Simulation summary

r2SCAN+rVV10 gives layered hexagonal (held flat) Al0.75Sc0.25N with Ga on 16.7% of the cation sites (stress-free, one quasi-random Al28Sc12Ga8N48 cell) an effective coordination number of N of 4.5 and a mean bond length of N of 2.003 Å.

r2SCAN+rVV10 predicts that sphalerite-type GaN with Mg and Zr occupying 12.5% and 12.5% of the cation sublattice, respectively (fully relaxed, single Ga36Mg6Zr6N48 SQS) has an effective coordination number of N of 3.9 and a mean bond length of N of 1.977 Å.

r2SCAN+rVV10 gives (Mg, Hf)-codoped AlN in the rocksalt structure (16.7% and 16.7% of cation sites, respectively) (fully relaxed, single Al32Mg8Hf8N48 SQS) an effective coordination number of N of 5.8 and a mean bond length of N of 2.085 Å.

r2SCAN+rVV10 gives wurtzite Al0.75Sc0.25N with Ga on 25% of the cation sites (stress-free, one quasi-random Al24Sc12Ga12N48 cell) an effective coordination number of N of 3.8 and a mean bond length of N of 1.944 Å.

r2SCAN+rVV10 predicts that (Li, V)-codoped w-AlN with Li on 12.5% and V on 12.5% of cation sites (fully relaxed, single Al36Li6V6N48 SQS) has an effective coordination number of N of 3.8 and a mean bond length of N of 1.885 Å.

r2SCAN+rVV10 gives (Li, P)-codoped w-AlN with Li on 4.17% and P on 4.17% of cation sites (fully relaxed, single Al44Li2P2N48 SQS) an effective coordination number of N of 3.8 and a mean bond length of N of 1.870 Å.

r2SCAN+rVV10 predicts that wurtzite Al0.67Sc0.33N containing 8.33 at.% yttrium relative to total cations ((0001) film, +2% biaxial strain, one Al28Sc16Y4N48 SQS) has an effective coordination number of N of 3.7 and a mean bond length of N of 1.987 Å.

r2SCAN+rVV10 predicts that wurtzite GaN with Zn on 4.17% of the cation sites and Nb on 2.08% of the cation sites (stress-free, one quasi-random Ga45Zn2NbN48 cell) has an effective coordination number of N of 4.0 and a mean bond length of N of 1.947 Å.

r2SCAN+rVV10 predicts that sphalerite-type AlN with 4.17% Hf occupancy of the cation sites and 4.17% C occupancy of the anion sites (fully relaxed, single Al46Hf2C2N46 SQS) has an effective coordination number of N of 4.0 and a mean bond length of N of 1.901 Å.

r2SCAN+rVV10 gives (Zn, Hf)-codoped w-AlN with Zn on 16.7% and Hf on 16.7% of cation sites ((0001) film, -3% biaxial strain, one Al32Zn8Hf8N48 SQS) an effective coordination number of N of 3.8 and a mean bond length of N of 1.911 Å.

r2SCAN+rVV10 predicts that wurtzite Al0.67Sc0.33N with B on 8.33% of the cation sites ((0001) film at +3% biaxial strain, one quasi-random Al28Sc16B4N48 cell) has an effective coordination number of N of 3.2 and a mean bond length of N of 1.867 Å.

r2SCAN+rVV10 gives wurtzite Al0.75Sc0.25N containing 16.7 at.% gallium relative to total cations ((0001) film, -2% biaxial strain, one Al28Sc12Ga8N48 SQS) an effective coordination number of N of 3.8 and a mean bond length of N of 1.923 Å.

r2SCAN+rVV10 gives (Ca, Sn)-codoped w-GaN with Ca on 12.5% and Sn on 12.5% of cation sites (fully relaxed, single Ga36Ca6Sn6N48 SQS) an effective coordination number of N of 3.7 and a mean bond length of N of 1.980 Å.

r2SCAN+rVV10 predicts that zinc blende Al0.67Sc0.33N with Mg on 8.33% of the cation sites and O on 8.33% of the anion sites (stress-free, one quasi-random Al28Sc16Mg4N44O4 cell) has an effective coordination number of N of 3.8, a mean bond length of N of 1.955 Å, an effective coordination number of O of 3.8 and a mean bond length of O of 1.990 Å.

r2SCAN+rVV10 predicts that (Mg, Hf)-codoped w-GaN with Mg on 16.7% and Hf on 16.7% of cation sites ((0001) film, -2% biaxial strain, one Ga32Mg8Hf8N48 SQS) has an effective coordination number of N of 3.9 and a mean bond length of N of 1.969 Å.

r2SCAN+rVV10 predicts that (In, Y)-codoped w-AlN with In on 4.17% and Y on 4.17% of cation sites (fully relaxed, single Al44In2Y2N48 SQS) has an effective coordination number of N of 3.9 and a mean bond length of N of 1.905 Å.

r2SCAN+rVV10 predicts that Al-doped rocksalt Ga0.75Sc0.25N with 50% of the cation sites substituted (fully relaxed, single Al24Sc12Ga12N48 SQS) has an effective coordination number of N of 5.8 and a mean bond length of N of 2.096 Å.

r2SCAN+rVV10 gives layered hexagonal Al0.83Sc0.17N doped with 12.5 cat% Lu, held flat (fully relaxed, single Al34Sc8Lu6N48 SQS) an effective coordination number of N of 4.4 and a mean bond length of N of 2.011 Å.

r2SCAN+rVV10 predicts that Ga-doped rocksalt Al0.67Sc0.33N with 16.7% of the cation sites substituted (fully relaxed, single Al24Sc16Ga8N48 SQS) has an effective coordination number of N of 5.8 and a mean bond length of N of 2.108 Å.

r2SCAN+rVV10 gives (Mg, Ta)-codoped w-GaN with Mg on 33.3% and Ta on 16.7% of cation sites (fully relaxed, single Ga24Mg16Ta8N48 SQS) an effective coordination number of N of 3.8 and a mean bond length of N of 1.982 Å.

r2SCAN+rVV10 gives (Mg, Sn)-codoped w-AlN with Mg on 25% and Sn on 25% of cation sites (fully relaxed, single Al24Mg12Sn12N48 SQS) an effective coordination number of N of 3.8 and a mean bond length of N of 1.968 Å.

r2SCAN+rVV10 predicts that layered hexagonal (held flat) GaN with Zn on 8.33% of the cation sites and Nb on 4.17% of the cation sites (stress-free, one quasi-random Ga42Zn4Nb2N48 cell) has an effective coordination number of N of 3.5 and a mean bond length of N of 1.944 Å.

r2SCAN+rVV10 predicts that sphalerite-type AlN with Zn and Zr occupying 25% and 25% of the cation sublattice, respectively (fully relaxed, single Al24Zn12Zr12N48 SQS) has an effective coordination number of N of 3.8 and a mean bond length of N of 1.966 Å.

r2SCAN+rVV10 gives wurtzite Al0.67Sc0.33N containing 16.7 at.% gallium relative to total cations ((0001) film, +3% biaxial strain, one Al24Sc16Ga8N48 SQS) an effective coordination number of N of 3.8 and a mean bond length of N of 1.979 Å.